| crystal | symmetry | system | theory | nearest-neighbour Sr–Sb distance, charge state 0 [Å] | Δr(Sr) from the lattice site, q = 0 [Å] | nearest-neighbour Sr–Sb distance, charge state -1 [Å] | Δr(Sr) from the lattice site, q = -1 [Å] |
|---|---|---|---|---|---|---|---|
| ordered Ga0.5Al0.5Sb | P-4m2 | Sr_{Ga}, alloy with ordered site occupancies | r²SCAN+rVV10 | 3.06 | 0.95 | 3.11 | 1.06 |